DFT results

Formula, Space group, Theory, Remark, Alloy formation enthalpy from the P4/mbm parent compounds Ti2WSi2 and Zr2WSi2 [meV atom⁻¹]
ZrTi3W2Si4, Amm2, r2SCAN+rVV10, doubtful: it includes the strain energy of another functional's geometry, 23.69